Calculations on atomic F adsorbed on fluorinated monoclinic HfO2(001), with 7.6 bridging F per nm² (coverage of 0.95 × 10¹⁴ cm⁻²) with RPBE-D3//r²SCAN+rVV10 (remark: not checked against measurements; one of several forms of this termination; the surface is metastable, as it has a lower form) yield an adsorption energy, negative when adsorption is favourable of -2.04 eV and an adsorption energy using one-half the total energy of free F₂ as the zero of -1.07 eV. With HSE06-D3//r²SCAN+rVV10, we obtain for GeCl4 adsorbed on hydroxylated α-Al2O3(0001), with 15.3 bridging OH per nm² (coverage 0.73 per nm², intact) (remark: not checked against measurements) an adsorption energy, negative when adsorption is favourable of -0.61 eV. Calculations on CF4 adsorbed on bare GaN(10-10) (coverage 1.01 per nm², intact) with r²SCAN+rVV10 (remark: not checked against measurements) yield an adsorption energy, negative when adsorption is favourable of -0.32 eV. With HSE06-D3//r²SCAN+rVV10, we obtain for ZnEt2 adsorbed on 4H-SiC(0001), with one OH on each top Si atom (molecular adsorbate, areal density 0.56 nm⁻²) (remark: not checked against measurements; an idealized termination) an adsorption energy, negative when adsorption is favourable of -0.51 eV. Calculations on MeOH adsorbed on a free monolayer of WS2 (molecular adsorbate, areal density 0.72 nm⁻²) with r²SCAN+rVV10 (remark: not checked against measurements) yield an adsorption energy, negative when adsorption is favourable of -0.23 eV. Calculations on CH₃F adsorption on Ni-terminated δ-Ni₂Si(100), axes ordered b < a < c with RPBE//rev-vdW-DF2 (remark: the same calculation in rev-vdW-DF2 missed its lab check) yield a surface binding energy of the adsorbate, Eb (negative if bound) of -0.01 eV and an energy of formation from CH₄(g), HF(g) and H₂(g) of 1.20 eV. With HSE06-D3//r²SCAN+rVV10, we obtain for benzene adsorbed on amorphous SiO2 with 4.1 OH per nm² (molecular adsorbate, areal density 0.69 nm⁻²) (remark: the same calculation in r2SCAN+rVV10 missed its lab check; one small patch, and a learned potential made the glass; the surface is metastable, as it has a lower form) an adsorption energy, negative when adsorption is favourable of -0.78 eV. With HSE06-D3//r²SCAN+rVV10, we obtain for hexafluorobutadiene adsorbed on a free monolayer of MoS2 (molecular adsorbate, areal density 0.72 nm⁻²) (remark: not checked against measurements) an adsorption energy, negative when adsorption is favourable of -0.48 eV.